Calculated properties

r²SCAN+rVV10 with HSE06 band edges predicts that Pm-3m SrHg(110) on R3m GeTe(11-20) (remark: this method failed a lab check: a barrier's change between two metals on one substrate) has an n-type SBH of 0.436 eV.

r²SCAN+rVV10 with HSE06 band edges gives orthorhombic ZrGeTe4(010) covered by monoclinic NbAs2(001) (remark: this method failed a lab check: a barrier's change between two metals on one substrate) an n-type SBH of 0.338 eV and a p-type SBH of 0.300 eV.

r²SCAN+rVV10 predicts that Cd4TeSe3 (Pmm2) has an average volume per atom of 29.8 Å^3/atom.

r²SCAN+rVV10 gives a film of Ni(111) on Nb2O5(111) (remark: this method failed a lab check: a work of adhesion's change between two substrates) a reversible work per unit area to separate the interface into two free surfaces of 1.29 J m-2, an interfacial work of adhesion (bounded above by 2γ of the metal) of 1.29 J m-2 and an angle of contact of 119 degrees.

r²SCAN+rVV10 predicts that monoclinic NbAs2(20-1) on top of hexagonal Zr(10-10) has a work per unit area to separate the interface into two free surfaces of 3.67 J m-2, a minimum interfacial distance of 2.57 angstrom and a work function difference (NbAs2 minus Zr) of 1.26 eV.

r²SCAN+rVV10 with HSE06 band edges predicts that P63/mmc Mg(10-10) on F-43m GaSb(110) (remark: this method failed a lab check: a barrier's change between two metals on one substrate) has an n-type SBH of 0.459 eV and a p-type SBH of 0.155 eV. As measured, Mg on GaSb has a Schottky barrier for electrons of 0.3 eV (300 K, n-type; average where reported values spread).

r²SCAN+rVV10 gives 1L GaSe supported on Ir(111) an unrelaxed interfacial cleavage energy of 0.911 J m-2, an out-of-plane spacing between the 2D layer and the electrode of 2.44 angstrom, a WF of the contact of 5.59 eV and a vacuum level with the sheet relative to that without it of -1.28 eV.

r²SCAN+rVV10 gives a film of V(110) on TiAl-terminated Ti3AlC(001) a reversible work per unit area to separate the interface into two free surfaces of 3.59 J m-2, an interfacial work of adhesion (bounded above by 2γ of the metal) of 3.59 J m-2, an angle of contact of 76.9 degrees and a vertical distance across the interface of 2.17 angstrom.

r²SCAN+rVV10 with HSE06 band edges gives trigonal Se(10-10) covered by cubic Al(111) (remark: this method failed a lab check: a barrier's change between two metals on one substrate) an n-type SBH of 1.01 eV and a p-type SBH of 0.568 eV. Experiment gives Al on Se (amorphous) a Schottky barrier for electrons of 0.95 eV (internal photoemission) and a Schottky barrier for holes of 1.4 eV (internal photoemission).

r²SCAN+rVV10 gives monoclinic Ta2O5(100) on top of cubic MgAl2O4(111) a work per unit area to separate the interface into two free surfaces of 2.11 J m-2, a minimum interfacial distance of 1.85 angstrom and a potential step due to the interface dipole of 2.40 eV.

r²SCAN with HSE06 band edges gives the PdIn/InAlP2(110) metal-semiconductor junction (remark: this method failed a lab check: a barrier's change between two contacts on one III–V crystal; this method failed a lab check: a barrier's change between two nitrides or other such compounds on Si or Ge) an n-type SBH of 1.24 eV and a p-type SBH of 0.995 eV.

r²SCAN+rVV10 predicts that Fm-3m Ir2P(100) on Fm-3m TiN(100) has a work per unit area to separate the interface into two free surfaces of 3.10 J m-2, a minimum interfacial distance of 2.21 angstrom and a work function difference (Ir2P minus TiN) of 2.44 eV.